DFT results

Calculations on the (100) surface of CdHg2STe2 (space group Imm2) (8.9 Å film) with rev-vdW-DF2 yield an electron affinity of 4.70 eV.
With HSE06 hybrid DFT, we obtain for a (10-11) slab of SnPd2Ti2 (space group R-3m, #166) (7.4 Å film) a calculated band gap of 0.00 eV.
With r2SCAN meta-GGA, we obtain for ZrVCo (space group Imma) a density of 7.465 g/cm³, a mean distance to the nearest neighbour of 2.618 Å, a lattice constant a of 4.886 Å, a lattice constant b of 5.196 Å, a lattice constant c of 7.048 Å and a mean distance from V to its 15 nearest neighbours of 3.037 Å.
With DFT-LDA, we obtain for a (11-20) slab of Zn6NiIrBa2 (space group R-3m, #166) (6.6 Å film) a density of states within about 0.2 eV of the Fermi level of 0.492 states/eV per atom.
Calculations on Bi2Sb4Se3Te6 (space group P3m1) with HSE06+D3(BJ) yield a calculated widest gap near the Fermi level of 0.401 eV and a calculated gap between filled and empty levels of 0.401 eV.
With DFT-LDA, we obtain for Al2GaIn3As5P (space group Cm, #8) (remark: doubtful: it includes the strain energy of another functional's geometry) an energy of mixing from In3GaAl2As6 and In3GaAl2P6 in the Cm structure of -0.211 meV/atom.
With r2SCAN+D3(BJ), we obtain for the neutral iridium vacancy (VIr) in Ir2MgO6 (space group P42/mnm, #136) (36-atom cell) a density of states within about 0.4 eV of the Fermi level of 0.464 states/eV per atom.
With B1WC, we obtain for GaAlCuAgSe4 (space group Pm, #6) a calculated band gap of 1.12 eV.
Calculations on AuPd8Y3 (space group Cm, #8) with r2SCAN+D3(BJ)+SOC yield a density of states within about 0.4 eV of the Fermi level of 0.451 states/eV per atom.
With DFT (PBEsol), we obtain for Nb3Te4 (space group P63/m, #176) a formation energy of -0.51 eV/atom.
With HSE06 hybrid DFT, we obtain for Ni2TaHf3 (space group Fmm2, #42) a calculated band gap of 0.00 eV.
With DD-RSH-CAM, we obtain for orthorhombic ZnSiN2 (space group Pna21, #33) a calculated widest gap near the Fermi level of 5.653 eV and a calculated gap between filled and empty levels of 5.653 eV.
Calculations on a (010) slab of RuW2HfO8 (space group Cmm2, #35) (6.9 Å film) with r2SCAN+rVV10 yield a density of states within about 0.2 eV of the Fermi level of 0.497 states/eV per atom.
With r2SCAN meta-GGA, we obtain for HgMgSe2 (space group Pmn21, #31) a volume of 27.8 Å³/atom.
With DFT (PBEsol), we obtain for N substituting for C (next to 3 Si and 1 Ti) in NbTi2SiC4 (space group P3m1) (1 in 16) a density of states within about 0.4 eV of the Fermi level of 0.377 states/eV per atom.
Calculations on the (100) surface of Li2BaAs2 (space group I4/mmm) (13.5 Å film) with HSE03 yield an electron affinity of 2.16 eV.
With r2SCAN meta-GGA, we obtain for a 2D slab of SnPdSe4 (space group C2/m, #12) (4 layers) an ionization energy of 5.59 eV.
Calculations on a (10-10) slab of Ga3AuLa3Ge2 (space group P-62m, #189) (6.3 Å film) with r2SCAN+D3(BJ)-ATM+SOC yield a density of states within about 0.2 eV of the Fermi level of 0.331 states/eV per atom.
With DFT (PBEsol), we obtain for a (11-20) slab of Ni3Pd (space group R-3m, #166) (5.1 Å film) a surface energy of 2.29 J/m2.
With DFT (PBEsol), we obtain for Cd2MgSTe2 (space group Cm, #8) a calculated smallest direct gap of 0.967 eV.
With r2SCAN meta-GGA, we obtain for a (101) thin film of Au5Co (about 11 Å thick ({331} on the underlying cubic axes), with Ag for the outermost Au) a net magnetic moment of 0.33 μB/atom.
With r2SCAN+rVV10, we obtain for iron incorporated on the titanium sublattice (FeTi) in L12 Al3Ti (space group Pm-3m, #221) (1 in 8) a density of states within about 0.4 eV of the Fermi level of 0.487 states/eV per atom, a spin polarisation near the Fermi level of -7.50 %, a net spin moment of the cell of 3.325 μB and a largest spin moment on one atom of 2.662 μB.
Calculations on a neutral Au vacancy (next to 2 Ag, 8 Au and 2 Zr) in ZrAu6Ag (space group C2/m) (32-atom cell) with r2SCAN meta-GGA yield a mean outward shift of the defect site's first shell of neighbours of -0.057 Å and a largest shift of a host atom of 0.114 Å.
With MS2, we obtain for Cd3HgSeS3 (space group Amm2) a mean electron effective mass of 0.08 m_e.